DFT results

1. Ca2Si(001) [Pnma] grown on BeF2(10-10) [P3121]: r²SCAN+rVV10 shortest distance across the interface 2.21 Å